Task: estimate the r2SCAN+rVV10 result for Al2 Se2 Te2 Zn1 [C2].
Answer: rms displacement at 298 K (Zn, a) 0.121 Å, rms displacement at 298 K (Zn, b) 0.123 Å, rms displacement at 298 K (Zn, c) 0.120 Å, rms displacement at 298 K (Al, a) 0.102 Å, rms displacement at 298 K (Al, b) 0.103 Å and rms displacement at 298 K (Al, c) 0.105 Å

Q: What does DFT-r2SCAN give for SrAu2Si2 [I4/mmm]?
A: The field gradient Vzz (Au) is 4.15 ×10²¹ V/m² and the field gradient's asymmetry (Au) is 0.00.